Calculations on a neutral Rh_Mg center in MgZrRhAl (space group F-43m) (calculated in a cell of 32 atoms) with PBEsol+D3(BJ)-ATM (remark: doubtful) yield a net spin magnetisation per cell of 0.333 μ_B and a largest local spin magnetic moment μ_spin of 0.115 μ_B. Calculations on a neutral Co vacancy (next to 4 Co, 3 Ni and 4 Pd) in Co5Pd4Ni3 (space group Cm) (36-atom cell) with DFT (PBEsol) yield a N(E) within ~0.4 eV of EF of 1.162 states/eV per atom, a spin polarization around the Fermi energy of -67.50 %, a net spin magnetisation per cell of 35.57 μ_B and a largest local spin magnetic moment μ_spin of 1.950 μ_B. Calculations on the (010) surface of PtSn2 (space group P21/c) (6.6 Å film) with hybrid DFT (HSE06) yield a work function of 4.24 eV. With hybrid DFT (HSE06), we obtain for a neutral Sr vacancy (site 4 of 4) in Sr7In3O2 (space group P2/m) (24-atom cell, from the pure elements) (remark: doubtful: it includes the strain energy of another functional's geometry) a defect formation energy of 1.24 eV. Calculations on Ca6Sn2O (space group Fm-3m) with DFT (r2SCAN) yield an atomic volume of 26.4 Å^3/atom. Calculations on Sn2TiSe6 (space group P-31m) with hybrid DFT (HSE06) (remark: doubtful: it includes the strain energy of another functional's geometry) yield an E_form of -0.59 eV per atom. Calculations on a (11-20) film of Ba2MgAu6Al (about 10 Å thick (on the ordered crystal's own axes), with Cu for the outermost Au) with DFT (PBEsol) yield a calculated bandgap energy of 0.00 eV. Calculations on a neutral Pt vacancy in Sr2PtH4 (space group I4/mmm) (35-atom cell) with DFT (LDA) yield a calculated max. energy gap near EF of 1.420 eV and a calculated E_LUMO − E_HOMO of 1.420 eV. Calculations on Sc3NO3 (space group P2_1/m) with HLE16 yield an electron effective mass m* of 0.59 m_0. With vdW-DF-cx, we obtain for the (010) surface of Sr2SiO4 (space group Fddd) (10.2 Å film) a calculated bandgap energy of 2.58 eV. Calculations on an Al_Ga center (site 1 of 2) in Mg3Ga2Si3N8 (space group P-4) (site fraction 1/4) with DFT (PBEsol) yield a ΔE_sub of -1.83 eV. Calculations on a neutral Mo_Te center in ordered MoS0.5SeTe0.5 (space group R3m) (calculated in a cell of 24 atoms) with hybrid DFT (HSE06) yield a calculated E_LUMO − E_HOMO of 0.000 eV, a net spin magnetisation per cell of 2 μ_B and a largest local spin magnetic moment μ_spin of 1.999 μ_B. Calculations on ZnGa2Se2S2 (space group Pm) with DFT (LDA) (remark: doubtful: it includes the strain energy of another functional's geometry) yield an E_form of -0.60 eV per atom. Calculations on Ge substituting for Sb in SbSeCl (space group R-3m) (1 in 8) with HSE06+D3(BJ) yield a calculated max. energy gap near EF of 0.417 eV, a calculated E_LUMO − E_HOMO of 0.223 eV, a net spin magnetisation per cell of 1 μ_B and a largest local spin magnetic moment μ_spin of 0.206 μ_B. With hybrid DFT (HSE06), we obtain for the (100) face of ZrCoSi (space group P4/nmm) (film 16.7 angstroms in thickness) (remark: doubtful: it includes the strain energy of another functional's geometry) a γ_surf of 2.55 J/m^2. Calculations on the (100) face of SrRh2Sn2 (space group P4/nmm) (film 9.0 angstroms in thickness) with optB88-vdW yield a work function of 3.86 eV. Calculations on the (11-20) face of Rb2NaIrBr6 (space group P-3m1) (film 11.0 angstroms in thickness) with hybrid DFT (HSE06) yield a γ_surf of 0.12 J/m^2. With DFT (r2SCAN), we obtain for a neutral H_i center in La3Au2Ag3 (space group P-62m) (calculated in a cell of 24 atoms) a max. displacement of host atoms of 0.124 Å. With DFT (r2SCAN), we obtain for the (101) face of Mg4FeRh5 (space group P4/mmm) (film 12.0 angstroms in thickness) (remark: doubtful) a spin polarization around the Fermi energy of 9.01 %. Calculations on the (100) face of Co2Ni (space group I4/mmm) (film 6.1 angstroms in thickness) with DFT (r2SCAN) yield a γ_surf of 2.51 J/m^2. Calculations on the (100) surface of WCo3 (space group I4/mmm) (5.3 Å film) with DFT (PBEsol) yield a N(E) within ~0.2 eV of EF of 1.358 states/eV per atom, a spin polarization around the Fermi energy of -41.89 % and a largest local spin magnetic moment μ_spin of 1.284 μ_B. With HSE03, we obtain for ordered RhPSe0.25S0.75 (space group R3) a 50th-percentile optical transition energy of 4.045 eV. With DFT (r2SCAN), we obtain for the (10-10) surface of ScAg2InO4 (space group P-3m1) (14.0 Å film) a calculated bandgap energy of 1.09 eV. With DFT (PBEsol), we obtain for InSnSb (space group P6_3mc) a N(E) within ~0.4 eV of EF of 0.416 states/eV per atom. Calculations on RbCdInBr6 (space group P312) with DFT (PBEsol) yield an E_form of -1.20 eV per atom. Calculations on Ag2CuNTe4 (space group P-42_1m) with hybrid DFT (HSE06) yield a N(E) within ~0.4 eV of EF of 0.216 states/eV per atom. With DFT (LDA), we obtain for a Re_Si center in 2H-silicon carbide (site fraction 1/36) a net spin magnetisation per cell of 1 μ_B and a largest local spin magnetic moment μ_spin of 0.626 μ_B. With DFT (r2SCAN), we obtain for Y3BiMo4N12 (space group C2) a mean Y–neighbor distance (6 nearest neighbors) of 2.416 Å and a mean Bi–neighbor distance (6 nearest neighbors) of 2.429 Å. Calculations on Ca3Pd2As4 (space group C2/m) with DFT (PBEsol) yield an atomic volume of 21.1 Å^3/atom. With hybrid DFT (HSE06), we obtain for NbW4Mo (space group Amm2) a N(E) within ~0.2 eV of EF of 0.334 states/eV per atom. With hybrid DFT (HSE06), we obtain for IrCo2Pt (space group P4/nmm) a N(E) within ~0.2 eV of EF of 0.458 states/eV per atom and a spin polarization around the Fermi energy of -39.59 %. Calculations on a neutral V_I center in ordered Ca2NCl0.5I0.5 (space group R-3m) (calculated in a cell of 32 atoms) with hybrid DFT (HSE06) (remark: doubtful) yield a largest local spin magnetic moment μ_spin of 0.010 μ_B.